HSE06-D3(BJ)//r2SCAN+rVV10 with a ωB97M-V cluster correction predicts that the etch step (*GeH)(*Si)2Si(OH) + HCl(g) → (*GeH)(*Si)2SiCl + H2O(g) (HCl replacing OH) on Si0.5Ge0.5(100) with Si–OH and Ge–H on every dimer, alternating between the two sides of the row (reacting Si initially bonded to O (1.66 Å), Si (2.35 Å), Si (2.36 Å) and Ge (2.47 Å), breaking the 1.66 Å bond, cell area 1.22 nm²) (remark: not checked against measurements; one random arrangement of the alloy) has a pre-reaction adsorption energy (negative = favorable) of -0.41 eV, a reaction energy ΔE_r (free reactants → free products) of -0.26 eV, an energy of reaction from infinitely separated reactants to surface-bound products prior to desorption of -0.64 eV and an E_des of the gaseous product of 0.38 eV. r2SCAN+rVV10//rev-vdW-DF2 gives SiH3N(CH3)2 adsorbed on Si-terminated Mo3Si(110) precovered with 16.3 O per nm² (1.35 nm² cell) (remark: the same calculation in rev-vdW-DF2 missed its lab check on clean surfaces; the surface itself rearranges; the layer rearranges into a lower form than its reference; it may split as it lands; the search may have missed a lower arrangement of the layer; may include a further rebuilding of the surface) an energy of adsorption (negative = exothermic) of -2.41 eV. DD-PBE0 on r2SCAN geometries predicts that an extra Ta atom in organosilicate glass (SiCOH) whose bridges are one-quarter CH2 (defect charge +3, E_F at mid-gap, mean over cells (lowest-energy site in each)) (remark: not checked against measurements; the glass is a bond-switching model) has a formation energy with μ_Ta set to the energy of an isolated Ta atom of 0.29 eV. r²SCAN predicts that hexagonal wurtzite ZnO with 8.33% anion-site S doping (Zn48O44S4 periodic cell, no epitaxial constraint, relaxed lattice) (remark: not checked against measurements) has a c-axis longitudinal acoustic velocity with piezoelectric stiffening of 6.45 km/s. DD-r2SCAN gives the Mg-S pair (MgGa–SP) in zinc-blende gallium phosphide (ground-state structure at each charge state q) (remark: not checked against measurements) a defect relaxation volume for q = 0 of 7.0 Å3, a biaxial strain coefficient of the formation energy, (001) plane, tensile strain positive, charge state q = 0 of -46 meV/%, a lowest slope of formation energy vs. tensile strain among defect orientations, uniaxial stress along [110], charge 0 of -25 meV/% and a dE_f/dε for uniaxial stress ∥ [110] (ε > 0 in tension, q = 0, max. over orientations) of -20 meV/%. r²SCAN gives ZrSi2 (space group Cmcm) (C49 structure, axes c < a < b, in tension along [100], other stresses relaxed) (remark: past the first instability in r2SCAN) a true tensile stress at 10% strain of 16.5 GPa, a true tensile stress at 12.5% strain of 19.3 GPa, a true tensile stress at 15% strain of 21.5 GPa, a true tensile stress at 17.5% strain of 23.2 GPa, a true tensile stress at 20% strain of 24.4 GPa and a true tensile stress at 22.5% strain of 25.0 GPa. r2SCAN+rVV10 predicts that the reaction SiH3Cl(g) → SiH3* + Cl* (dissociative adsorption) at two top atoms that face each other across a trough (bare Si and bare Si) on otherwise H-passivated Si(110) surface (cell cross-section 1.25 nm² parallel to the surface) (remark: not checked against measurements) has an adsorption energy prior to reaction, negative for binding of -0.24 eV and an energy change on going from the separated reactants to the product of -2.34 eV. r2SCAN+rVV10 gives a single Ag adatom on bare rutile TiO2(110) (remark: this method missed its lab check on barriers; the search for paths was incomplete; may depend on the cell and k-mesh; depends on the slab's thickness) a hopping barrier along the easiest diffusion direction of 0.024 eV.